First-principles data

amorphous 4:1:1 indium-gallium-zinc oxide, O atom (bonded to 3 In; 2.46 Å from the defect) at an O vacancy holding two H (charge +2; as one H on metal and a hydroxyl; the missing O was bonded to 4 In; nearest metals In at 2.1 Å, In at 2.2 Å, In at 2.3 Å, In at 2.7 Å and In at 3.6 Å); DFT (r2SCAN) (remark: such values missed their lab check; a learned potential made the glass; includes a lasting rearrangement of the glass); nuclear quadrupole coupling constant C_Q of ¹⁷O: 5.45 MHz; η$_Q$: 0.52
α-cristobalite SiO$_2$ (101) with silanol number α$_{OH}$ = 4.9 nm⁻² (single silanols), Si atom (in C4H11O2Si; bonded to 2 O and C, and to O of the surface) of the adsorbed product of the step O-Si(nPr)(OMe)2* + H2O → O-Si(nPr)(OH)(OMe)* + MeOH (earlier: Si(nPr)(OMe)3 binds at O-H and loses OMe as MeOH), 0.61 nm⁻² coverage; r²SCAN+rVV10 (remark: the product may have lower forms); Si–O bond length: 1.64 angstrom; Si–C bond length: 1.85 angstrom; Si–O bond length to the surface: 1.63 angstrom; height above the topmost non-hydrogen atom of the adsorbate-free surface: 1.1 angstrom
a 5-layer stack of MoS2 in AbA CaC BcB CaC AbA stacking, sites lettered from the bottom, anions in capitals; r²SCAN+rVV10 (remark: not checked against measurements); E$_C$(K) − E$_{vac}$,top: -4.499 eV; contribution of layer 1 from the bottom to the conduction band minimum: 0.00 %; contribution of layer 2 from the bottom to the conduction band minimum: 0.00 %; contribution of layer 3 from the bottom to the conduction band minimum: 100 %; contribution of layer 4 from the bottom to the conduction band minimum: 0.00 %; contribution of layer 5 from the bottom to the conduction band minimum: 0.00 %
GeCl$_3$⁺ + NH$_2$ + 2e⁻ channel in electron ionization of gas-phase GeCl$_3$(NH$_2$); CCSD(T)//ωB97X-D3(BJ) (remark: not checked against measurements); minimum energy thermochemically required for the reaction at 0 K: 12.09 eV
loss of the CH$_3$C(O)CHC(CH$_2$)O ligand from Ni(CH$_3$C(O)CHC(CH$_2$)O)* to the Ni(111) surface, leaving Ni*; rev-vdW-DF2; d(Ni–O) at the transition state for the bond being cleaved: 2.52 angstrom; magnitude of the TS imaginary frequency with the slab atoms held fixed: 30 cm⁻¹; net adsorbate charge at the transition state from Bader analysis: -0.69 e; ZPE difference between transition state and initial state: -0.03 eV
elementary step NH$_3$* + Br* → NH$_2$* + HBr* on Mo(111); RPBE//rev-vdW-DF2 (remark: not checked against measurements); reaction energy for separately adsorbed reactants and products: 1.81 eV
O vacancy close to the GaN(0001)/Al$_2$O$_3$ interface, 0.8 Å into the amorphous Al2O3 from interface 1, the Ga face, (0001), of GaN against Al2O3, total charge +1, reaction: H in the O vacancy → the vacancy + H on a nearby anion; DFT (r2SCAN) (remark: one path at one site in one model; the products have a lower arrangement; only H's modes are counted; not checked against measurements); zero-point energy correction to the forward activation energy, with hydrogen: -0.055 eV; ZPE(TS) − ZPE(initial state), D isotope: -0.039 eV; ΔZPE‡_rev (H): -0.170 eV; ΔE$_{ZPE}$,rev (D): -0.120 eV; zero-point energy contribution to ΔE of reaction, with hydrogen: 0.115 eV; reaction-energy shift from zero-point motion for ²H: 0.081 eV
gaseous Sb(vinyl)Cl2, name: dichloro(vinyl)antimony; ωB97M-V//ωB97X-D3(BJ); contribution of antimony 5p atomic orbitals to the molecular orbital that loses an electron on vertical ionization: 32 %; contribution of chlorine 3p atomic orbitals to the molecular orbital that loses an electron on vertical ionization: 30 %; contribution of carbon 2p atomic orbitals to the molecular orbital that loses an electron on vertical ionization: 16 %; contribution of antimony 5s atomic orbitals to the molecular orbital that loses an electron on vertical ionization: 14 %; contribution of hydrogen 1s atomic orbitals to the molecular orbital that loses an electron on vertical ionization: 5 %; r.m.s. radius of the orbital that loses an electron on vertical ionisation: 2.1 angstrom
amorphous 10:1:1 indium-gallium-zinc oxide, O atom (bonded to 3 In; 2.94 Å from the defect) at an O vacancy (charge +2; the missing O was bonded to 3 In; nearest metals In at 2.3 Å, In at 2.5 Å, In at 3.0 Å, In at 3.2 Å and In at 3.5 Å); LAK on r²SCAN geometries (remark: such values missed their lab check; a learned potential made the glass); nuclear quadrupole coupling constant C_Q of ¹⁷O: 4.83 MHz
ZrCu$_2$Cd (Fm-3m, No. 225), at the r2SCAN equilibrium geometry; r²SCAN + Boltzmann transport with a constant mean free path (remark: not checked against measurements); transverse ordinary magnetoresistance Δρ/ρ$_0$ (three-axis mean, B × mean free path = 100 T·nm): 0.95 %; transverse ordinary magnetoresistance Δρ/ρ$_0$ (three-axis mean, B × mean free path = 1000 T·nm): 48 %; longitudinal orbital MR (three-axis average, field × mean free path = 100 T nm): 0.23 %; longitudinal orbital MR (three-axis average, field × mean free path = 1000 T nm): 4.9 %
4H-silicon carbide, N$_\text{i}$ center, 4H phase, in the -1 charge state; DFT (r2SCAN) (remark: such values missed their lab check); initial-state C 1s BE shift vs. pristine bulk (one atom, 3.3 Å from defect center): -0.24 eV; C 1s binding energy shift from the defect-free crystal in the initial-state approximation, for one atom 3.8 Å from the defect centre (lower value of 2 site types at this distance): -0.67 eV; C 1s BE(defective) − BE(pristine), initial state only, single atom, higher-valued of 2 kinds of site at 3.8 Å from the defect centre: -0.61 eV
N dangling bond (backed by two Ga and one Al) with added H near the interface of SiO2 on the polar faces of Al0.25Ga0.75N, in the Al$_{0.25}$Ga$_{0.75}$N, 1.1 Å away from interface 2 with SiO$_2$, nitrogen face (000-1); hybrid DFT (HSE06) (remark: one site in one model; shallow levels aren't counted; a lower structure may be missing); stable charge state q for E$_F$ anywhere in the Al$_{0.25}$Ga$_{0.75}$N band gap: 0.00 e
Si_2O≡Si dangling bond near the Si(001)/SiO$_2$ interface, 1.2 Å into the Si from interface 1, total charge 0, reaction: Si• + NH3 → Si-NH2 + H; DFT (r2SCAN) (remark: one path at one site in one model; the released atom ends up bonded, not free; an end point may not be fully relaxed; the path dips below its end; not checked against measurements); energy of the final state with respect to the neutral dangling bond plus free NH$_3$: -0.32 eV
CH$_3$ adlayer on the Si-terminated Mo$_5$Si$_3$(110) surface, lateral cell area: 1.01 nm²; optB88-vdW//rev-vdW-DF2 (remark: not checked against measurements); integral adsorption energy per adsorbate at 1.0 nm⁻² (negative if bound): -2.30 eV; integral adsorption energy per adsorbate at 3.0 nm⁻² (negative if bound): -2.31 eV; integral adsorption energy per adsorbate at 6.0 nm⁻² (negative if bound): -2.30 eV; integral adsorption energy per adsorbate at 7.0 nm⁻² (negative if bound): -2.24 eV; integral adsorption energy per adsorbate at 9.0 nm⁻² (negative if bound): -2.12 eV; integral adsorption energy per adsorbate at 9.9 nm⁻² (negative if bound): -1.97 eV
rutile GeO2 (P42/mnm), vacancy of Ge next to interstitial H, charge -2, spin 1/2, about Cs symmetry, nucleus: O with 2 Ge at 1.78 Å, 2.79 Å from the atom with the most spin, mean of 2 alike; PBEsol on HSE06 geometries; ¹⁷O Fermi contact term: -6.30 MHz; b(¹⁷O) in A∥ = a + 2b: -8.49 MHz; spin-up minus spin-down electron count in the atom's Voronoi cell: 0.054 electrons
vanadium–copper neutral-atom pair in isolation, lowest potential curve found, separated-atom asymptote set to zero; scalar-relativistic LDA (remark: not checked against measurements); energy relative to the separated atoms at R = 0.2 Å: 12045.3 eV; energy relative to the separated atoms at R = 0.25 Å: 7299.9 eV; energy relative to the separated atoms at R = 0.3 Å: 4698.3 eV; energy relative to the separated atoms at R = 0.35 Å: 3194.2 eV; energy relative to the separated atoms at R = 0.4 Å: 2272.1 eV; energy relative to the separated atoms at R = 0.45 Å: 1608.8 eV
aqueous-phase complex formation equilibrium [La(H$_2$O)$_9$]³⁺ + C$_2$H$_4$NO$_2$⁻ ⇄ [La(C$_2$H$_4$NO$_2$)(H$_2$O)$_8$]²⁺ + H$_2$O, ligand, in any protonation state: glycinate; LC-ωPBE-D3(BJ)/SMD//B3LYP-D4 with no outer waters (remark: the same calculation in ωB97M-V/SMD missed its lab check; the method's mean absolute error on like measurements is 8.8 log units); base-10 logarithm of the binding constant K at 25 °C: 5.3
Si nitride Si-N scission by HF (Si(NH$_2$)$_2$(OH)-NHSiH$_3$ cluster, aqueous phase), extra explicit waters: 3, etchant: 1 M, mechanism: associative, path: alternative to the lowest found; DLPNO-CCSD(T)/CBS//B3LYP-D4 plus ωB97M-V/SMD solvation (remark: this method missed its lab check; ωB97M-V's Si-N barriers are far below those from measured etch rates); Gibbs free energy of activation ΔG‡ at 25 °C for the greatest climb from the reactants or any previously reached minimum: 56.9 kJ/mol
vacancy on an N site in a TaN(001)/a-Al$_2$O$_3$/TaN(001) stack enriched by 4.8 O atoms per square nanometre, interface 1, first electrode layer from the oxide, 5 tantalum neighbours, N = 8.0×10¹³ cm⁻²; LAK (remark: one site in one model; includes a wider rearrangement of the stack; not checked against measurements); formation energy with E$_F$ at the electrode Fermi level, relative to N$_2$ molecules: 1.99 eV
gas-phase abstraction Rh(acac)(cod) + OH → Rh(CH3C(O)CHC(CH2)O)(cod) + H2O, acac: acetylacetonate, cod: 1,5-cyclooctadiene; ωB97M-V//ωB97X-D3(BJ); Eckart κ(T) for the highest transition state at T = 100 °C: 1; Eckart κ(T) for the highest transition state at T = 200 °C: 1; Eckart κ(T) for the highest transition state at T = 300 °C: 1; Eckart κ(T) for the highest transition state at T = 400 °C: 1
SiH$_2$N(CH$_3$)$_2$* → N(CH$_3$)$_2$* + SiH$_2$* on Ni/Si-terminated NiSi(111); r²SCAN+rVV10//rev-vdW-DF2 (remark: the same calculation in rev-vdW-DF2 missed its lab check); activation energy (E$_a$) relative to the adsorbed reactant state: 0.67 eV
LiMgPdSn (F-43m); RPBE + Boltzmann transport with electron-phonon scattering (remark: the same calculation in r2SCAN missed its lab check on Hall coefficients for a constant mean free path); ordinary R$_H$ at 295 K (low-field limit, negative if electron-like): 2.06 ×10⁻¹⁰ m³/C; Hall mobility limited by electron-phonon scattering at T = 295 K: 21 cm²/Vs
amorphous 4:2:3 indium-gallium-zinc oxide, O atom (bonded to 3 In and 1 Zn; 3.77 Å from the defect) at an O vacancy (charge 0; the missing O was bonded to 4 In; nearest metals In at 2.2 Å, In at 2.2 Å, In at 2.4 Å, In at 2.4 Å and In at 3.1 Å); DFT (r2SCAN) (remark: such values missed their lab check; a learned potential made the glass); nuclear quadrupole coupling constant C_Q of ¹⁷O: 3.87 MHz; η$_Q$: 0.43
CH$_2$F$_2$ on am-Al$_2$O$_3$ with a surface OH concentration of 7.2×10¹⁴ cm⁻², intact molecule, surface coverage 0.90 nm^-2; ωB97M-V//r²SCAN+rVV10 (remark: not checked against measurements; one small patch, and a learned potential made the glass; the surface is metastable, as it has a lower form); electronic adsorption energy ΔE$_{ads}$, exothermic negative: -0.58 eV